Task: estimate the TASK result for dangling bond on a silicon atom with two Si and one O nearest neighbors, in the vicinity of the SiO₂/Si(001) interface (1.3 Å into the Si from interface 1) (remark: one site in one model; the same calculation in HSE06 failed its lab check).
Answer: ε(0/-1) − E_VBM, Si 1.00 eV